First-principles data

melt-quenched amorphous Ge0.42As0.07Te0.29Se0.22 was studied in r2SCAN+rVV10 (remark: a learned potential made the glass; this method failed its lab check; its conductivities tend to be low), where its kAF (T = 300 K) equals 0.161 W/mK and its thermal diffusivity coefficient at 300 K equals 0.119 mm²/s.
amorphous In51Ge26Si23 oxide was studied in r2SCAN+rVV10 (remark: a learned potential made the glass; this method failed its lab check; its conductivities tend to be low), where its kAF (T = 300 K) equals 0.616 W/mK and its thermal diffusivity coefficient at 300 K equals 0.276 mm²/s.
amorphous Ge25Si6Te41Se28 was studied in r2SCAN+rVV10 (remark: a learned potential made the glass; this method failed its lab check; its conductivities tend to be low), where its kAF (T = 300 K) equals 0.126 W/mK and its thermal diffusivity coefficient at 300 K equals 0.105 mm²/s.
Within r2SCAN+rVV10, amorphous Ge17Se55Te28 (remark: a learned potential made the glass; this method failed its lab check; its conductivities tend to be low) is found to have a kAF (T = 300 K) of 0.123 W/mK and a thermal diffusivity coefficient at 300 K of 0.101 mm²/s.
Within r2SCAN+rVV10, melt-quenched amorphous Hf0.62Al0.22Si0.08Zr0.08O1.89 (remark: a learned potential made the glass; this method failed its lab check; its conductivities tend to be low) is found to have a kAF (T = 300 K) of 0.798 W/mK and a thermal diffusivity coefficient at 300 K of 0.322 mm²/s.
melt-quenched amorphous Al0.57Bi0.43O1.5 was studied in r2SCAN+rVV10 (remark: a learned potential made the glass; this method failed its lab check; its conductivities tend to be low), where its kAF (T = 300 K) equals 0.676 W/mK and its thermal diffusivity coefficient at 300 K equals 0.312 mm²/s.
Within r2SCAN+rVV10, melt-quenched amorphous Ge0.5As0.17Se0.24S0.09 (remark: a learned potential made the glass; this method failed its lab check; its conductivities tend to be low) is found to have a kAF (T = 300 K) of 0.228 W/mK and a thermal diffusivity coefficient at 300 K of 0.149 mm²/s.
Within r2SCAN+rVV10, melt-quenched amorphous Nb0.5La0.35Hf0.15O2.075 (remark: a learned potential made the glass; this method failed its lab check; its conductivities tend to be low) is found to have a kAF (T = 300 K) of 0.731 W/mK and a thermal diffusivity coefficient at 300 K of 0.324 mm²/s.
Within r2SCAN+rVV10, melt-quenched amorphous In0.11Ge0.44Te0.19Se0.26 (remark: a learned potential made the glass; this method failed its lab check; its conductivities tend to be low) is found to have a kAF (T = 300 K) of 0.197 W/mK and a thermal diffusivity coefficient at 300 K of 0.137 mm²/s.
melt-quenched amorphous C0.56Si0.44 (density 2.537 g/cm³) was studied in r2SCAN+rVV10 (remark: a learned potential made the glass; the glass is under strong stress; this method failed its lab check; its conductivities tend to be low), where its kAF (T = 300 K) equals 1.21 W/mK and its thermal diffusivity coefficient at 300 K equals 0.614 mm²/s.
Within r2SCAN+rVV10, melt-quenched amorphous In0.66Si0.22Ge0.12O1.67 (remark: a learned potential made the glass; this method failed its lab check; its conductivities tend to be low) is found to have a kAF (T = 300 K) of 0.641 W/mK and a thermal diffusivity coefficient at 300 K of 0.278 mm²/s.
melt-quenched amorphous Al0.54Hf0.41Ta0.05O1.755 was studied in r2SCAN+rVV10 (remark: a learned potential made the glass; this method failed its lab check; its conductivities tend to be low), where its kAF (T = 300 K) equals 0.908 W/mK and its thermal diffusivity coefficient at 300 K equals 0.364 mm²/s.
melt-quenched amorphous Se0.7Ga0.3 was studied in r2SCAN+rVV10 (remark: a learned potential made the glass; this method failed its lab check; its conductivities tend to be low), where its kAF (T = 300 K) equals 0.174 W/mK and its thermal diffusivity coefficient at 300 K equals 0.122 mm²/s.
Within r2SCAN+rVV10, amorphous Si81P19 oxide (remark: a learned potential made the glass; this method failed its lab check; its conductivities tend to be low) is found to have a kAF (T = 300 K) of 0.849 W/mK and a thermal diffusivity coefficient at 300 K of 0.505 mm²/s.
Within r2SCAN+rVV10, melt-quenched amorphous Zn0.65Ga0.35O1.175 (remark: a learned potential made the glass; this method failed its lab check; its conductivities tend to be low) is found to have a kAF (T = 300 K) of 0.781 W/mK and a thermal diffusivity coefficient at 300 K of 0.295 mm²/s.
Within r2SCAN+rVV10, melt-quenched amorphous C (density 3.4 g/cm³) (remark: a learned potential made the glass; the glass is under strong stress; this method failed its lab check; its conductivities tend to be low) is found to have a kAF (T = 300 K) of 2.78 W/mK and a thermal diffusivity coefficient at 300 K of 1.43 mm²/s.
Within r2SCAN+rVV10, amorphous Hf70Si30 oxide (remark: a learned potential made the glass; this method failed its lab check; its conductivities tend to be low) is found to have a kAF (T = 300 K) of 0.688 W/mK and a thermal diffusivity coefficient at 300 K of 0.300 mm²/s.
Within r2SCAN+rVV10, melt-quenched amorphous HfAlSiOxNy (Hf:Al:Si = 41:39:20, O:N = 55:45) (remark: a learned potential made the glass; this method failed its lab check; its conductivities tend to be low) is found to have a kAF (T = 300 K) of 0.821 W/mK and a thermal diffusivity coefficient at 300 K of 0.345 mm²/s.
Within r2SCAN+rVV10, melt-quenched amorphous S0.5As0.4Se0.1 (remark: a learned potential made the glass; this method failed its lab check; its conductivities tend to be low) is found to have a kAF (T = 300 K) of 0.178 W/mK and a thermal diffusivity coefficient at 300 K of 0.126 mm²/s.
Within r2SCAN+rVV10, melt-quenched amorphous Si0.54Al0.31P0.15O1.92 (remark: a learned potential made the glass; this method failed its lab check; its conductivities tend to be low) is found to have a kAF (T = 300 K) of 0.905 W/mK and a thermal diffusivity coefficient at 300 K of 0.518 mm²/s.
melt-quenched amorphous Ge0.14Sb0.2Se0.5S0.16 was studied in r2SCAN+rVV10 (remark: a learned potential made the glass; this method failed its lab check; its conductivities tend to be low), where its kAF (T = 300 K) equals 0.151 W/mK and its thermal diffusivity coefficient at 300 K equals 0.115 mm²/s.
Within r2SCAN+rVV10, melt-quenched amorphous AlSiYOxNy (Al:Si:Y = 36:34:30, O:N = 89:11) (remark: a learned potential made the glass; this method failed its lab check; its conductivities tend to be low) is found to have a kAF (T = 300 K) of 0.862 W/mK and a thermal diffusivity coefficient at 300 K of 0.402 mm²/s.
melt-quenched amorphous Sn0.52In0.38Si0.1O1.81 was studied in r2SCAN+rVV10 (remark: a learned potential made the glass; this method failed its lab check; its conductivities tend to be low), where its kAF (T = 300 K) equals 0.735 W/mK and its thermal diffusivity coefficient at 300 K equals 0.305 mm²/s.
melt-quenched amorphous Ge0.2Si0.16Sb0.07Se0.57 was studied in r2SCAN+rVV10 (remark: a learned potential made the glass; this method failed its lab check; its conductivities tend to be low), where its kAF (T = 300 K) equals 0.160 W/mK and its thermal diffusivity coefficient at 300 K equals 0.120 mm²/s.